DD-r2SCAN run on monoclinic HfO2 in P21/c, Nb on Hf's site next to a vacancy of O, on the O site with 3 Hf neighbours at a mean 2.08 Å, net spin 0 μB at charge +3 and 1 μB at charge +2 (remark: the pair isn't bound at some charges) finished: mass-weighted atomic displacement between the relaxed +3 and +2 charge states = 2.35 amu^½ Å, largest single-atom relaxation between charge states +3 and +2 = 0.21 Å
r2SCAN run on diamond cubic Si in Fd-3m, interstitial Ti, net spin 3 μB at charge +1 and 2 μB at charge 0 (remark: this level is far from its measurements) finished: mass-weighted atomic displacement between the relaxed +1 and 0 charge states = 0.59 amu^½ Å, largest single-atom relaxation between charge states +1 and 0 = 0.03 Å
DD-r2SCAN run on alpha-quartz SiO2 in P3221, vacancy of Si, net spin 1 μB at charge -3 and 0 μB at charge -4, in a metastable form at charge -4 (remark: an unsure charge correction) finished: mass-weighted atomic displacement between the relaxed -3 and -4 charge states = 10.79 amu^½ Å, largest single-atom relaxation between charge states -3 and -4 = 0.85 Å
DD-r2SCAN run on 4H-SiC, nearest-neighbor B_Si–V_Si pair, at two h-type Si lattice sites, spin moment 2 μB in the -1 charge state and 3 μB in the -2 charge state, the -1 state being metastable rather than the lowest-energy form (remark: may be a broken-symmetry spin state; the spin is unsure; the pair isn't bound at some charges) finished: mass-weighted atomic displacement between the relaxed -1 and -2 charge states = 0.69 amu^½ Å, largest single-atom relaxation between charge states -1 and -2 = 0.08 Å